Simulation summary

Formula & Functional & Ta height above the topmost atoms of the clean surface [Å] & Ta offset from the lattice site [Å] & Shortest Ta–Si distance [Å] & Shortest Ta–Co distance [Å] & AIM atomic charge q_Ta [e] & Largest host-lattice atomic displacement u_max [Å] \\
\hline
one tantalum atom incorporated on the cobalt sublattice of CoSi at 0.9 Å below the Co/Si-terminated (100) face & rev-vdW-DF2 & -0.57 & 0.44 & 2.56 & 2.69 & 1.00 & 0.75 \\